DFT results

## monoclinic (P21/c) ZrO2 with Ti on 6.25% of the cation sites, clamped to the polar phase's (111) plane at +1% biaxial strain, in its own lowest orientation, one quasi-random Zr30Ti2O64 cell
DFT-PBEsol results
remark: not checked against measurements
calculated band gap Eg (counting any defect levels): 3.28 eV

## gaseous Pb(OH)⁻, triplet, anion of: hydroxolead
B2GP-PLYP-D3(BJ)//ωB97X-D3(BJ) results
remark: the singlet is spin-contaminated, so the true gap is probably about twice this
triplet-to-singlet electronic energy change: 0.20 eV

## a-HfO₂ with an OH site density of 6.7 sites/nm², reaction [C4H4N]* + HfCp(NMe2)3 → NMe2* + [C4H4N]Hf(C5H5)(NMe2)2 (HfCp(NMe2)3 = (cyclopentadienyl)tris(dimethylamido)hafnium) at a full inhibitor layer of pyrrole (bound by pyrrole + OH* → C4H4N* + H2O; 3.3 per nm²), 1.19 nm² surface unit cell
optB88-vdW//r2SCAN+rVV10 results
remark: not checked against measurements; one patch of a glass that a learned potential made
E(adsorbed products) − E(separated reactants): -1.28 eV
net reaction energy with reactants and products at infinite separation: 0.10 eV

## Ge(100)-(2×1) with the dangling bond of each dimer atom saturated by H, band of the rock of CH3 bonded to C (mixed with the rock of CH3 bonded to N; the highest in wavenumber of 4 such; 3 modes per cell) at the reacting site after the step Ge-H* + Hf(NEtMe)4 → Ge-Hf(NEtMe)3* + HNEtMe, 1.3 nm² supercell
r2SCAN+rVV10 results
remark: the product may have lower forms
band composition (share of the assigned motion): 41 %

## cubic Y2O3 [Ia-3], interstitial H next to interstitial O, charge -1, atom: O with 1 H at 1.01 Å, 4 Y at 2.30 to 2.43 Å and 6 O at 2.44 to 2.68 Å, part of the defect
r2SCAN ΔSCF results
remark: such values missed their lab check
change in oxygen 1s binding energy from its perfect-crystal value: 0.58 eV
initial-state contribution to the O 1s core-level shift relative to the perfect crystal: -0.03 eV
final-state contribution to the O 1s core-level shift relative to the perfect crystal: 0.61 eV

## the reaction Pt(CH3)* + H* → Pt* + CH4* on Si-terminated PtSi(011) (axes b < a < c)
r2SCAN+rVV10//rev-vdW-DF2 results
remark: the same calculation in rev-vdW-DF2 missed its lab check; the saddle is only one stage's, and another may be higher; DFT didn't follow the whole path
ETS − EIS, with the reactants adsorbed separately as the initial state: 0.94 eV

## monoclinic ZrO₂, substitutional arsenic impurity at the zirconium site (As_Zr), defect charge -1, conc. 1E20 cm-3, w/o free-carrier scattering, directional avg.
PBEsol (partly with r2SCAN force constants) + T-matrix and Boltzmann transport results
remark: the same calculation in r2SCAN missed its lab check on dopants that give free carriers; the defect's scattering is probably a little low; the host's anharmonic force constants fit less well than usual
κL at 200 K: 15.2 W/mK
κL at 400 K: 7.43 W/mK
κL at 600 K: 5.18 W/mK

## clean (101̄0) surface of AlN, reaction N2H4(g) → N2H3* + H* (dissociative adsorption; N2H3 goes to the Al atom and H to the N atom) at two bonded surface atoms (bare Al and bare N), surface cell area 1.23 nm²
r2SCAN+rVV10 results
product-state bond length of the newly formed N–Al bond: 1.88 Å
product-state bond length of the newly formed H–N bond: 1.02 Å